Q: What does r2SCAN give for amorphous Mo-Ni-Nb (16 at.% Ni and 12 at.% Nb, balance Mo) (remark: a learned potential made the glass; some cells are partly ordered; this method failed its lab check)?
A: The thermal conductivity (electronic + lattice) at 300 K is 7.41 W/m-K, the κel(300 K) is 6.57 W/m-K and the lattice thermal conductivity κL at 300 K is 0.83 W/m-K.

Q: What does r²SCAN+rVV10 give for amorphous tantalum niobium hafnium oxide (Ta0.78Nb0.12Hf0.1O2.45) (remark: a learned potential made the glass)?
A: The constant-volume specific heat (harmonic approximation, 100 K) is 0.133 J/g·K, the constant-volume specific heat (harmonic approximation, 150 K) is 0.194 J/g·K, the constant-volume specific heat (harmonic approximation, 200 K) is 0.242 J/g·K, the constant-volume specific heat (harmonic approximation, 250 K) is 0.277 J/g·K, the constant-volume specific heat (harmonic approximation, 300 K) is 0.304 J/g·K and the constant-volume specific heat (harmonic approximation, 400 K) is 0.340 J/g·K.

Q: What does r²SCAN+rVV10 give for amorphous LaAlSrON (23 at.% La, 12.6 at.% Al, 7.8 at.% Sr, 47.6 at.% O and 9.1 at.% N) (remark: a learned potential made the glass; this method failed its lab check; its conductivities tend to be low)?
A: The thermal conductivity at 600 K from Allen-Feldman theory is 0.777 W/m-K.

Task: estimate the r²SCAN+rVV10 result for amorphous zirconium niobium oxide (Nb/(Zr+Nb) = 0.39) (remark: a learned potential made the glass).
Answer: glass-limit thermal conductivity at 300 K from Cahill's formula 1.0 W/m-K, Cahill–Pohl κ_min in the high-temperature limit 1.2 W/m-K, P-wave velocity VP 5.55 km/s and transverse sound velocity 2.95 km/s